DFT results

We ran HSE06+D3 on triclinic C9H11ClN2O [P-1, triclinic] (at 0.5 GPa) (remark: doubtful) and found that its hole effective mass mh* harmonically averaged over directions is 1.756 m₀. We ran GGA-PBEsol on Rb4AuI2Cl [P-1] (remark: doubtful) and found that its hole effective mass mh* harmonically averaged over directions is 2.524 m₀. We ran GGA-PBEsol on orthorhombic RuP4 [C2221, orthorhombic] (on the lattice of FeP4) and found that its hole effective mass mh* harmonically averaged over directions is 0.297 m₀. We ran GGA-PBEsol on Hf3SnO8 [R-3m] (at 15 GPa) and found that its hole effective mass mh* harmonically averaged over directions is 0.890 m₀. We ran vdW-DF-cx on monoclinic Mg2Zn5STe6 [Cm, monoclinic] and found that its hole effective mass mh* harmonically averaged over directions is 0.397 m₀. When rhombohedral TiSnPtS6 [R3, rhombohedral] is calculated with rev-vdW-DF2, the hole effective mass mh* harmonically averaged over directions is 0.996 m₀. We ran LMBJ on tetragonal KBaTeF [P4/nmm, tetragonal] (remark: doubtful) and found that its hole effective mass mh* harmonically averaged over directions is 1.420 m₀. We ran rev-vdW-DF2 on orthorhombic BiNS2F6 [Cmmm, orthorhombic] (remark: doubtful) and found that its hole effective mass mh* harmonically averaged over directions is 3.833 m₀.